Calculated properties

Calculations on Sr3Fe2O5Br2 (I4/mmm) with r2SCAN+U+rVV10 yield a calculated band gap of the free-standing monolayer of 2.65 eV.